Formula, Space group, System, Theory, Remark, Result, lab value
HfZr2O6, C2, -3% uniaxial strain along [001], DFT (PBE), doubtful, directionally averaged hole effective mass (harmonic mean) 1.852 m_0, -
LiNa2CuS2, P-6m2, -, DFT (PBEsol), -, C33 41.92 GPa; C44 20.03 GPa, -
KAg2TaS4, I-42m, -, DFT (PBE), -, calculated density 4.474 g/cm3; avg. NN distance rNN 2.479 Å; cell length a 6.630 Å; length of lattice vector c 9.525 Å; ⟨d⟩ from the Ta site to its 4 NNs 2.297 Å, -
Co2Cu3, R-3m, under biaxial strain of +1.5% in the (0001) plane, DFT (PBEsol), -, DOS within ~0.2 eV of EF 0.920 states/eV per atom; spin polarisation near the Fermi level -62.42 %; maximum site-projected spin moment 1.552 μ_B; strain energy 5.779 meV atom⁻¹; mean in-plane stress σ∥ (positive = tensile) 5.740 GPa, -
GeCSi6, Pm, "under biaxial strain of -4.5% in the (001) plane, other dimensions fixed", SevenNet-l3i5 (machine-learned potential), -, strain energy 46.18 meV atom⁻¹; mean in-plane stress σ∥ (positive = tensile) -9.811 GPa, -
In4Sb3P, P-43m, -, DFT (PBE), -, mean atomic volume 33.8 A^3/atom, -
WZ GaAs, -, under biaxial strain of -1% in the (10-10) plane, HSE06@PBE, -, calculated band gap 1.28 eV, unstrained GaAs (phase not stated): band gap = 1.42 eV (crystalline material)
Ti2AlN MAX phase, -, under biaxial strain of -1% in the (10-10) plane, DFT (LDA), -, calculated band gap 0.00 eV, "unstrained Ti2AlN (MAX phase, P63/mmc): band gap = 0 eV (a metal, no gap)"